r2SCAN+rVV10 predicts that P21/c Hf0.75Zr0.25O2 with 3.12% of the cations replaced by Ge (0 GPa, Hf23Zr8GeO64 quasirandom supercell, single configuration) has a Z*(Ge), mean of 4.45 e, a Z*(Hf), mean of 5.15 e, a Z*(Zr), mean of 5.24 e and a Z*(O), mean of -2.58 e.
r2SCAN+rVV10 predicts that the P21/c monoclinic phase of ZrO2 with Ge dopants on 3.12% of cation sites and Sn co-dopants on 3.12% (0 GPa, Zr30GeSnO64 quasirandom supercell, single configuration) has a Z*(Ge), mean of 4.49 e, a Z*(Zr), mean of 5.29 e, a Z*(Sn), mean of 4.56 e and a Z*(O), mean of -2.62 e.